First-principles data

We ran a mean-field microkinetic model on rev-vdW-DF2 (worse than guessing on published processes) on the Ir(EtCp)(COD)/NH3/H2 thermal ALD process for Ir on Ir(111) (doses: 10 Pa for 2 s then 100 Pa for 10 s then 100 Pa for 10 s, with 5 s purges, cod: 1,5-cyclooctadiene) (remark: this model missed its lab check; the model has no sink for the precursor's carbon, so any that stays limits growth; no growth of Ir; that may be false, as this functional puts deposition too far uphill; not yet steady) and found that its net GPC (Ir, 100 °C) is 0.0051 atoms/nm².

When two-step thermal ALD of IrSi on the Si termination of IrSi(011) (axis convention b < a < c) with the IrCl(CO)3 half-cycle followed by the SiH3Cl half-cycle (doses: 10 Pa for 2 s then 100 Pa for 10 s, with 5 s purges) is calculated with a mean-field microkinetic model on rev-vdW-DF2 (worse than guessing on published processes) (remark: this model missed its lab check; growth from the precursor alone may be false; the model has no sink for the precursor's carbon, so any that stays limits growth; some by-products' volatility is assumed; by-products leave only because the model's crowding weakens their binding; unlimited, CVD-like growth from an endless supply of gas, off the film's composition; the amount may depend on the film's assumed reach), the net GPC (Ir, 400 °C) is 76 atoms/nm² and the net GPC (Si, 400 °C) is 130 atoms/nm².